With rev-vdW-DF2//r2SCAN+rVV10, we obtain for the reaction Al* + 3 F* + 2 Al(CH3)3(g) → 3 AlF(CH3)2(g) at the added Al atom (originally bonded to 5 F) on α-AlF$_{3}$(01$\bar{1}$2) with an added AlF$_{3}$ monomer (surface unit cell of 1.92 nm²) (remark: r2SCAN+rVV10 missed its lab check on which materials etch) a net reaction energy per atom removed of 2.28 eV.
With HSE06-D3(BJ)//r2SCAN+rVV10, we obtain for the reaction In* + 3 F* + 3 HBr(g) → In vacancy + InBr3(g) + 3 HF(g) at a top In atom (originally bonded to 3 O and 3 F) on fluorinated bixbyite In2O3(111), with 3.4 F per nm² (1.78 nm² cell) (remark: r2SCAN+rVV10 missed its lab check on which materials etch) a net reaction energy per atom removed of 3.36 eV.
With HSE06-D3(BJ)//r2SCAN+rVV10, we obtain for the etch reaction NiCl2(s) + 2 CNCH3(g) → NiCl2(CNCH3)2(g) of NiCl$_{2}$(s) [R-3m] (remark: only r2SCAN+rVV10 has a lab check's verdict; another spin state is close in energy) a net reaction energy per atom removed of 0.17 eV.
With ωB97M-V//r2SCAN+rVV10, we obtain for the reaction Al* + 3 F* + 2 Zn(C2H5)2(g) → Al vacancy + AlF(C2H5)2(g) + 2 ZnF(C2H5)(g) at a top Al atom (originally bonded to 3 O and 3 F) on α-Al$_{2}$O$_{3}$(0001) slab with a fluorinated surface holding 15.3 F per nm² (surface unit cell of 1.37 nm²) (remark: r2SCAN+rVV10 missed its lab check on which materials etch) a net reaction energy per atom removed of 6.02 eV.
With RPBE//r2SCAN+rVV10, we obtain for the reaction Hf* + 4 Cl* + 4 HI(g) → Hf vacancy + HfI4(g) + 4 HCl(g) at a top Hf atom (originally bonded to 4 O and 3 Cl) on Cl-terminated ($\bar{1}$11) surface of monoclinic HfO$_{2}$ with 9.2 Cl atoms per nm² (surface unit cell of 1.31 nm²) (remark: r2SCAN+rVV10 missed its lab check on which materials etch; includes the strain of a crowded layer; may include a rearrangement of the surface) a net reaction energy per atom removed of -1.86 eV.
With ωB97M-V//r2SCAN+rVV10, we obtain for the reaction Al* + 3 F* + Hacac(g) → Al vacancy + AlF2(acac)(g) + HF(g) at a top Al atom (originally bonded to 4 F and 2 O) on amorphous-state AlOF (for a reconstructed variant of the surface, lateral cell area 1.39 nm²) (remark: r2SCAN+rVV10 missed its lab check on which materials etch; one site of one small amorphous model) a net reaction energy per atom removed of 4.19 eV.
Calculations on the reaction Ga* + 3 F* + 2 Al(CH3)3(g) → Ga vacancy + GaF(CH3)2(g) + 2 AlF(CH3)2(g) at a top Ga atom (originally bonded to 5 F) on amorphous-state GaF$_{3}$ (surface unit cell of 1.39 nm²) with r2SCAN+rVV10 (remark: this method missed its lab check on which materials etch; one site of one small amorphous model) yield a net reaction energy per atom removed of 0.39 eV.
With rev-vdW-DF2//r2SCAN+rVV10, we obtain for the reaction Ga* + 3 F* + 2 N2H4(g) → Ga vacancy + GaF3(N2H4)2(g) at a top Ga atom (originally bonded to 3 F and 2 O) on fluorinated β-Ga2O3(010), with 11.6 F per nm² (1.37 nm² cell) (remark: not checked against measurements; the surface is metastable, as it has a lower form) a net reaction energy per atom removed of 1.42 eV.